Crystal  Symmetry  Case  Theory  Remark  Result
PbB2O3F2  P31m  V_{F} (q = 0) defect, 24-atom cell  vdW-DF-C09  -  total magnetization of the cell 1 μB; max. atomic spin moment m_s 0.153 μB
SrFeO6I  P312  -  BLYP  not the ground state  max. atomic spin moment m_s 3.929 μB
monazite-type calcium selenate  -  V_{Ca} (q = 0) defect, 24-atom cell  B3LYP  doubtful: a hybrid seldom loses a moment, so this one has probably kept a false state from its start  computed widest DOS gap near the Fermi level E_F 3.263 eV; computed energy gap between occupied and unoccupied states 0.000 eV; total magnetization of the cell 0.001 μB; max. atomic spin moment m_s 0.546 μB
HfRhNiSn  F-43m  Ni_{Sn} (q = 0) defect, 32-atom cell  rMS-RPBEl  -  D(E) averaged from about 0.4 eV below to about 0.4 eV above E_F 0.718 states/eV per atom
NiCu4Ag2Zn  P4/mmm  -  MACE-MPA-0 (machine-learned potential)  -  E_f 0.07 eV atom⁻¹
AlWO4  Cmmm  Br atom occupying a W lattice site, 1 out of 4  SCAN  doubtful: the average over energy may be far from the value at the Fermi level itself, and can even change the other way  D(E) averaged from about 0.4 eV below to about 0.4 eV above E_F 0.222 states/eV per atom
scandium monotelluride (ScTe)  Cmcm  -  AM05  -  D(E) averaged from about 0.4 eV below to about 0.4 eV above E_F 0.671 states/eV per atom
MgAl2Se3S  Cm  -  HSE06  -  density 3.374 g/cm3; average nearest-neighbor distance ⟨d_NN⟩ 2.357 angstrom; a-axis lattice constant 7.654 angstrom; lattice parameter b 7.570 angstrom; unit-cell parameter c 6.992 angstrom; angle β between the conventional lattice vectors a and c 122.5 deg
L12 Ni3Sn  -  Ge_{Sn} defect, 1 in 8  TM  -  D(E) averaged from about 0.4 eV below to about 0.4 eV above E_F 0.800 states/eV per atom
Ca4Pd2N  I4/mmm  H_{N} defect, 1 in 5  optB88-vdW  -  D(E) averaged from about 0.4 eV below to about 0.4 eV above E_F 0.449 states/eV per atom
ScZr2Zn6 (10-10)  P6/mmm  12.8 Å film  r²SCAN  -  average nearest-neighbor distance ⟨d_NN⟩ 2.627 angstrom; film thickness measured between the outermost atomic centers 10.95 angstrom; closest atom–atom distance 2.450 angstrom
ScPdCuSn  F-43m  (110) surface, 9.1 Å film  BLYP  -  D(E) averaged from about 0.2 eV below to about 0.2 eV above E_F 0.511 states/eV per atom
ScPdAg  Cmcm  -  r²SCAN  -  D(E) averaged from about 0.2 eV below to about 0.2 eV above E_F 0.465 states/eV per atom
Cr3N2 (0001)  R-3c  4.7 Å film  LDA  doubtful: it includes the strain energy of another functional's geometry  surface energy σ 2.44 J/m^2
Ga2AlAs2Sb  Pm  V_{As} (q = 0) defect (site 2 of 4), 24-atom cell, from the pure elements  r²SCAN  -  E_form 3.91 eV
ZrNiGe (11-20)  P63mc  8.1 Å film  HSE06  doubtful: it includes the strain energy of another functional's geometry  surface energy σ 2.25 J/m^2